DFT results

compound & symmetry & case & functional & remark & result \\
\hline
epsilon-titanium hydride & - & (001) biaxial strain, ε$_{∥}$ = +1.6% & r2SCAN & doubtful: the average over energy may be far from the value at the Fermi level itself, and can even change the other way & density of states within about 0.4 eV of the Fermi level 0.300 states/eV per atom \\
Ti2CN & Amm2 & neutral C vacancy (site 2 of 3), 24-atom cell & PBEsol & - & density of states within about 0.4 eV of the Fermi level 0.316 states/eV per atom \\
Sr3Zr2RuO9 & P-3m1 & - & r2SCAN & - & density of states within about 0.4 eV of the Fermi level 0.178 states/eV per atom; spin polarisation near the Fermi level -99.75 %; shear modulus (Hill average) 78.33 GPa; Young's modulus (Hill average) 204.4 GPa; elastic constant C11 277.7 GPa; elastic constant C12 123.2 GPa \\
PbSi$_{3}$ & R3m, No. 160 & Al-on-Si substitution (AlSi) (next to 3 Pb and 1 Si), sublattice concentration 1/21 & revTPSS & - & density of states within about 0.4 eV of the Fermi level 0.173 states/eV per atom \\
PbGe$_{7}$ & Pmm2, No. 25 & As-on-Ge substitution (AsGe) (site 4 of 5), sublattice concentration 1/28 & LDA & - & density of states within about 0.4 eV of the Fermi level 0.135 states/eV per atom \\
NiCo$_{2}$Si$_{6}$ & I4/mmm, No. 139 & - & LDA & - & density of states within about 0.4 eV of the Fermi level 0.258 states/eV per atom \\
Sn$_{5}$Si$_{9}$ & Cm, No. 8 & Bi-on-Sn substitution (BiSn) (site 3 of 5), sublattice concentration 1/15 & PBE & - & density of states within about 0.4 eV of the Fermi level 0.124 states/eV per atom \\
Pd2GeSi & P4mm & - & PBE & - & density of states within about 0.4 eV of the Fermi level 0.248 states/eV per atom \\